Simulation summary

According to a mean-field microkinetic model on optB88-vdW//rev-vdW-DF2 (worse than guessing on published processes), Ru growth on Ru(0001) by thermal ALD, half-cycle A: RuCl4, half-cycle B: Zn(C2H5)2 (doses: 10 Pa for 2 s then 100 Pa for 10 s, with 5 s purges) (remark: this model missed its lab check; unlimited, CVD-like growth from an endless supply of gas, with solid C favoured) has a net GPC (Ru, 400 °C) of 11 atoms/nm².